Computed values

When monoclinic NaSb [#14] is calculated with MS2, the computed band gap is 0.7 eV. In experiments on it, the band gap is 0.8 eV (monoclinic, approximate).
We ran G0W0 from HSE06 on pyrope (Mg3Al2Si3O12) (geometry: r2SCAN) and found that its computed band gap is 9.0 eV. When it is measured, the band gap is 8.7 eV (pyrope, 300 K, normal-incidence specular reflectance).
When chiolite (Na5Al3F14) is calculated with revPBE+D3, the computed band gap is 6.9 eV.
We ran G0W0 from r²SCAN on monoclinic Na2In2SiS6 [#9] (geometry: r2SCAN) and found that its computed band gap is 4.2 eV. When it is measured, the band gap is 3.27 eV (monoclinic).